InF3(01-12) slab, ligand transfer F* + Hacac → acac* + HF, which hands acac to a top In atom (originally bonded to 6 F), 1.17 nm² cell by rev-vdW-DF2//r²SCAN+rVV10 (remark: r2SCAN+rVV10 missed its lab check on barriers; the barrier may be largely the molecule's release from another site) -> activation barrier (from the adsorbed state) 0.57 eV, transition-state energy (relative to the separated reactants) -0.36 eV, reverse barrier (from the adsorbed products) 0.23 eV
clean W(110) surface, reaction Mo(C6H6)2 → C12H11Mo* + H* (by C-H scission) at a full inhibitor layer of acetic acid (bound by AcOH → C2H3O2* + ½ H2; 7.4 per nm²), less one molecule per cell,, 1.48 nm² cell by rev-vdW-DF2//r²SCAN+rVV10 (remark: not checked against measurements; a higher saddle may lie on the way; a lower path may exist; a spectator ligand has slipped on or left its metal) -> activation barrier (from the adsorbed state) 4.55 eV
α-cristobalite SiO2(101) with 4.9 Q3 silanols (single Si-OH) per nm², reaction O-AlCl2* + H2O → O-AlCl(OH)* + HCl (co-reactant's ligand exchange; following O-H* + AlCl3 → O-AlCl2* + HCl; the grafted Al is bonded to one O and one OH of the surface), 1.63 nm² cell by RPBE//r²SCAN+rVV10 (remark: r2SCAN+rVV10 missed its lab check on barriers; a higher saddle may lie on the way) -> activation barrier (from the adsorbed state) 1.26 eV, transition-state energy (relative to the separated reactants) 0.66 eV, reverse barrier (from the adsorbed products) 0.60 eV, overall barrier (largest rise from any state to a later one, desorption included) 1.26 eV
Si(100)-(2×1):H, one H per surface dimer atom, reaction Si-H* + AlMe2(OiPr) → Si-AlMe(OiPr)* + CH4 (ligand exchange on a hydrogen-ended surface), 1.18 nm² cell by RPBE//r²SCAN+rVV10 (remark: not checked against measurements) -> activation barrier (from the adsorbed state) 0.99 eV, transition-state energy (relative to the separated reactants) 1.43 eV, reverse barrier (from the adsorbed products) 1.56 eV, overall barrier (largest rise from any state to a later one, desorption included) 1.43 eV
bare anatase TiO2(101), etch step SOCl2(g) → Cl (on 1 Ti) + SOCl (on 1 O and 1 Ti) (SOCl2 breaking its S-Cl bond), 1.16 nm² cell by rev-vdW-DF2//r²SCAN+rVV10 (remark: not checked against measurements) -> activation barrier (from the adsorbed state) 0.39 eV, transition-state energy (relative to the separated reactants) -0.31 eV, reverse barrier 0.74 eV, overall barrier (largest rise from any state to a later one) 0.39 eV
clean GaAs(110), reaction Mg(C5H5)2(g) → MgC5H5* + C5H5* (dissociative adsorption; MgC5H5 goes to the Ga atom and C5H5 to the As atom) at two top atoms that surface each other across a trough (bare Ga and bare As), 1.35 nm² cell by rev-vdW-DF2//r²SCAN+rVV10 (remark: r2SCAN+rVV10 missed its lab check on barriers; a lower path may exist) -> activation barrier (from an intermediate) 2.04 eV, transition-state energy (relative to the separated reactants) 1.25 eV, reverse barrier 0.44 eV, overall barrier (largest rise from any state to a later one) 2.04 eV
amorphous Si3N4 functionalized with NH2 (4.3/nm²) and NH (4.3/nm²), etch step (*N)2(*NH)Si(NH2) + H2O(g) → (*N)2(*NH)Si(OH) + NH3(g) (H2O replacing NH2), at the Si that starts bonded to N at 1.71, N at 1.71, N at 1.81 and N at 1.85 Å, whose 1.71 Å bond breaks, 1.16 nm² cell by rev-vdW-DF2//r²SCAN+rVV10 (remark: r2SCAN+rVV10 missed its lab check on barriers; its edge-sharing tetrahedra may be unusually reactive; one patch of a glass that a learned potential made; one site of one small amorphous model; other bonds change too; the surface is metastable, as it has a lower form) -> activation barrier (from the adsorbed state) 1.31 eV, transition-state energy (relative to the separated reactants) 0.87 eV, reverse barrier (from an intermediate) 2.27 eV
clean Si(001)-2×1 terminated by a monolayer of Ge, reaction Sb (adatom) + Ge (top layer) → Sb (top layer) + Ge (adatom) (an adatom's exchange into the top layer), 2.36 nm² cell by r²SCAN+rVV10 (remark: not checked against measurements) -> activation barrier 0.94 eV, reverse barrier 0.98 eV
H-terminated Ru(0001) with one H atom in every fcc hollow, reaction Ru(EtCp)2 → C14H17Ru* + H* (by C-H scission; Ru(EtCp)2 = bis(ethylcyclopentadienyl)ruthenium), 1.01 nm² cell by r²SCAN+rVV10 (remark: this method missed its lab check on barriers) -> activation barrier (from the adsorbed state) 1.69 eV, transition-state energy (relative to the separated reactants) 0.74 eV
stepped H-terminated 4H-SiC(000-1) surface with bilayer-high steps, reaction SiHCl(g) + H* → SiH2Cl* (insertion in a surface bond) at a surface Si atom at a step's edge, 2.62 nm² cell by ωB97M-V//r²SCAN+rVV10 (remark: not checked against measurements) -> activation barrier (from the adsorbed state) 0.59 eV, transition-state energy (relative to the separated reactants) -0.20 eV, reverse barrier 1.72 eV
amorphous Ta2O5 with 4.7 OH per nm², reaction O-H* + Si(nPr)(OMe)3 → O-Si(nPr)(OMe)2* + MeOH (Si(nPr)(OMe)3 = trimethoxy(propyl)silane), 1.27 nm² cell by r²SCAN+rVV10 (remark: this method missed its lab check on barriers; one patch of a glass that a learned potential made; the saddle may be that of another motion; the slab has a lower form) -> activation barrier (from the adsorbed state) 1.15 eV, transition-state energy (relative to the separated reactants) -0.47 eV
amorphous Si2N2O with 1.7 NH2, 3.4 OH and 3.4 NH per nm², reaction NH2* + H2O2 → OOH* + NH3 (surface group's replacement), 1.18 nm² cell by HSE06-D3(BJ)//r²SCAN+rVV10 (remark: not checked against measurements; its edge-sharing tetrahedra may be unusually reactive; one patch of a glass that a learned potential made) -> activation barrier (from the adsorbed state) 0.79 eV, transition-state energy (relative to the separated reactants) 0.08 eV, reverse barrier (from an intermediate) 1.03 eV
W native oxide, modeled as a-WO3 with 4.1 OH/nm², reaction Ru(EtCp)2 → Ru(EtCp)* + EtCp* (Ru(EtCp)2 = bis(ethylcyclopentadienyl)ruthenium), 1.46 nm² cell by optB88-vdW//r²SCAN+rVV10 (remark: r2SCAN+rVV10 missed its lab check on barriers; a higher saddle may lie on the way; one patch of a glass that a learned potential made; the saddle covers only part of the step) -> activation barrier (from the adsorbed state) 2.56 eV, transition-state energy (relative to the separated reactants) 1.22 eV
amorphous Al2O3 with 7.2 OH per nm², reaction O-H* + Ru(chd)(CO)3 → O-Ru(CO)3(chd·H)* (Ru(chd)(CO)3 = tricarbonyl(1,3-cyclohexadiene)ruthenium), 1.11 nm² cell by rev-vdW-DF2//r²SCAN+rVV10 (remark: r2SCAN+rVV10 missed its lab check on barriers; a lower path may exist; one patch of a glass that a learned potential made; the slab has a lower form) -> activation barrier (from the adsorbed state) 1.94 eV, transition-state energy (relative to the separated reactants) 1.15 eV
LaF3(0001), ligand transfer F* + SiCl2(CH3)2 → Cl* + SiFCl(CH3)2, which hands Cl to a top La atom (originally bonded to 9 F), 1.33 nm² cell by HSE06-D3(BJ)//r²SCAN+rVV10 (remark: r2SCAN+rVV10 missed its lab check on barriers; other bonds change too) -> activation barrier (from the adsorbed state) 0.65 eV, transition-state energy (relative to the separated reactants) -0.13 eV, reverse barrier (from the adsorbed products) 1.34 eV, overall barrier (largest rise from any state to a later one, desorption included) 0.86 eV
Cu2O(100) with 5.6 bridging OH per 100 Å² (model for the native oxide on copper), reaction Mo(NtBu)2(NMe2)2 → Mo(NtBu)2(NMe2)* + NMe2* (with further changes of bonds; Mo(NtBu)2(NMe2)2 = bis(tert-butylimido)bis(dimethylamido)molybdenum), 1.43 nm² cell by HSE06-D3(BJ)//r²SCAN+rVV10 (remark: r2SCAN+rVV10 missed its lab check on barriers; a lower path may exist) -> activation barrier (from the adsorbed state) 1.00 eV, transition-state energy (relative to the separated reactants) -0.45 eV
otherwise H-saturated Ge(001)(2×1), reaction H2Se(g) → SeH* + H* (dissociative adsorption) at the two atoms of one dimer (bare Ge and bare Ge), 2.56 nm² cell by r²SCAN+rVV10 (remark: this method missed its lab check on barriers) -> activation barrier (from the adsorbed state) 0.09 eV, transition-state energy (relative to the separated reactants) -0.64 eV, reverse barrier 1.45 eV
bare Cu(111), reaction CoCp2 → CoC5H5* + C5H5* (CoCp2 = bis(cyclopentadienyl)cobalt), 0.88 nm² cell by RPBE//r²SCAN+rVV10 (remark: r2SCAN+rVV10 missed its lab check on barriers; a higher saddle may lie on the way) -> activation barrier (from the adsorbed state) 2.14 eV, transition-state energy (relative to the separated reactants) 2.17 eV
surface-fluorinated monoclinic ZrO2(-111) (F coverage: 18.0 atoms/nm²), ligand transfer F* + Si(CH3)4 → CH3* + SiF(CH3)3, which hands CH3 to a top Zr atom (originally bonded to 5 F and 3 O), 1.33 nm² cell by RPBE//r²SCAN+rVV10 (remark: r2SCAN+rVV10 missed its lab check on barriers; a higher saddle may lie on the way; a lower path may exist; other bonds change too; the starting site has a lower form; the surface is metastable, as it has a lower form) -> activation barrier (from the adsorbed state) 2.59 eV, transition-state energy (relative to the separated reactants) 2.87 eV, reverse barrier (from the adsorbed products) 0.91 eV
AlN(0001), with NH2 on three in four of the top Al atoms and NH3 on the rest, reaction N-H* + Hf(OtBu)4 → N-Hf(OtBu)3* + tBuOH (Hf(OtBu)4 = tetrakis(tert-butoxo)hafnium), 1.00 nm² cell by optB88-vdW//r²SCAN+rVV10 (remark: r2SCAN+rVV10 missed its lab check on barriers; crowded by its periodic images; the polar slab has an unscreened field) -> activation barrier (from the adsorbed state) 1.16 eV, transition-state energy (relative to the separated reactants) -0.32 eV
TiN(111), with a full layer of NH in the places of the next N, reaction N-H* + Ru(EtCp)2 → N-Ru(EtCp)* + EtCpH (Ru(EtCp)2 = bis(ethylcyclopentadienyl)ruthenium), 0.93 nm² cell by rev-vdW-DF2//r²SCAN+rVV10 (remark: r2SCAN+rVV10 missed its lab check on barriers; a structure isn't fully relaxed; crowded by its periodic images; the path was followed in a higher electronic state) -> activation barrier (from the adsorbed state) 3.13 eV, transition-state energy (relative to the separated reactants) 2.25 eV
clean Si(001)-2×1, strained by +3.0% in its plane, with its top layer of Bi, reaction 2 Bi (top layer) → Bi2(g) + a dimer vacancy (desorption of a group V dimer) at the two atoms of one dimer (bare Bi and bare Bi), 2.51 nm² cell by HSE06-D3(BJ)//r²SCAN+rVV10 (remark: not checked against measurements; for the first to leave a perfect terrace; no saddle was found) -> activation barrier 5.85 eV
Si0.5Ge0.5(100)-(2×1) surface, each dimer atom capped by one F, etch step F2(g) → F (on a further Si and a further Ge) + F (on its neighbour Ge), with the surface's Si-Ge parted (the first reaction of F2 near the Ge-Ge back bond of (*Ge)2(*SiF)GeF), 1.22 nm² cell by HSE06-D3(BJ)//r²SCAN+rVV10 (remark: r2SCAN+rVV10 missed its lab check on barriers; another bond may react more easily; one random arrangement of the alloy) -> activation barrier (from the adsorbed state) 0.13 eV, transition-state energy (relative to the separated reactants) 0.09 eV, reverse barrier 4.78 eV, overall barrier (largest rise from any state to a later one) 0.13 eV
bare TiC(100), reaction H2 → H* + H*, 1.21 nm² cell by optB88-vdW//r²SCAN+rVV10 (remark: r2SCAN+rVV10 missed its lab check on barriers) -> activation barrier (from the adsorbed state) 0.85 eV, transition-state energy (relative to the separated reactants) 0.72 eV